First-principles data

CdTe in F-43m, Sb on Te's site at the perfect screw dislocation, Burgers vector 1/2⟨110⟩, line along ⟨110⟩, core structure: shuffle set, in the middle of a six-membered ring, one defect per 18.5 Å of line by r²SCAN (remark: this method missed its lab check in Si; the core shifts or is rebuilt, so it depends on the defects' spacing) => binding energy to the dislocation (positive if they attract, Fermi level 0.12 eV above the valence band) 1.02 eV, binding energy to the dislocation (positive if they attract, Fermi level 1.07 eV above the valence band) 0.10 eV
amorphous InGaZnO4, O atom (bonded to 2 In and 1 Ga; 2.88 Å from the defect) at an O vacancy holding one H (charge +1; as H on metal; the missing O was bonded to 1 In and 3 Zn; nearest metals Zn at 1.8 Å, Zn at 2.0 Å, In at 2.2 Å, Zn at 2.6 Å and Ga at 3.3 Å) by r²SCAN (remark: not checked against measurements; a learned potential made the glass; without the cell's charged background, about 0.2 eV higher per unit of positive charge; with the core hole its sign may differ) => initial-state O 1s binding-energy shift (relative to its element's mean in the defect-free film) -0.39 eV, initial-state O 1s binding-energy shift (relative to the same atom without the defect) 0.17 eV